DFT results

crystal & space group & functional & result \\
\hline
LiCm2IrO6 & P21/c & r2SCAN meta-GGA & absolute value of eQV_zz/h at the iridium nucleus 365 MHz; highest pure quadrupole resonance frequency of iridium 188 MHz \\
NaPr2OsO6 & P21/c & r2SCAN meta-GGA & absolute value of eQV_zz/h at the osmium nucleus 82.1 MHz; highest pure quadrupole resonance frequency of osmium 41.7 MHz \\
Mg2IrAg intermetallic & P4/mmm & r2SCAN meta-GGA & absolute value of eQV_zz/h at the iridium nucleus 311 MHz; highest pure quadrupole resonance frequency of iridium 155 MHz \\
Ba6PdPt2Au intermetallic & R3 & r2SCAN meta-GGA & absolute value of eQV_zz/h at the gold nucleus 70.0 MHz; highest pure quadrupole resonance frequency of gold 35.0 MHz \\
ScAuZn & Immm & r2SCAN meta-GGA & absolute value of eQV_zz/h at the gold nucleus 550 MHz; highest pure quadrupole resonance frequency of gold 275 MHz \\
Ba3Sr3Ag2In & P-62m & r2SCAN meta-GGA & absolute value of eQV_zz/h at the strontium nucleus 13.2 MHz; highest pure quadrupole resonance frequency of strontium 2.17 MHz; Ag-site Vzz -0.88 ×10²¹ V/m²; ηQ(Ag) 0.00; In-site Vzz -8.32 ×10²¹ V/m²; ηQ(In) 0.00 \\
calcium iridium gold germanide (Ca2Ir3AuGe4) & P-4m2 & r2SCAN meta-GGA & absolute value of eQV_zz/h at the gold nucleus 200 MHz; highest pure quadrupole resonance frequency of gold 99.8 MHz \\
PdAu2 intermetallic & I4/mmm & r2SCAN meta-GGA & absolute value of eQV_zz/h at the gold nucleus 6.27 MHz; highest pure quadrupole resonance frequency of gold 3.13 MHz \\